scandium gallium germanide (Sc5Ga2Ge2) (#64) | r2SCAN | dNN(Ga–Ga) 2.53 Å | shortest Sc–Ge bond length 2.80 Å | shortest Sc–Ga bond length 2.85 Å
rubidium lithium lead bromide (Rb2LiPbBr5) (#36) | r²SCAN+rVV10 | occupied Br 4p band centre relative to the VBM -1.27 eV